First-principles data

Compound, Space group, Functional, Result
Hf6Mn3NiIr2, Immm, r²SCAN+rVV10, DOS near EF (about ±0.4 eV) 0.378 states/eV per atom; spin polarization near EF 17.14 %; maximum atom-resolved spin moment 0.794 μ_B
Cr₄Ti₄CN₃, "I4mm, No. 107", PBEsol, DOS near EF (about ±0.4 eV) 0.521 states/eV per atom; Voigt–Reuss–Hill shear modulus 165.4 GPa; E_VRH 412.3 GPa; highest Gamma-point phonon wavenumber of the calculated cell 676.2 cm-1; formation energy referenced to the P4/nmm phases of TiCrN and TiCrC -3.376 meV per atom; isotropic Poisson ratio (VRH) 0.246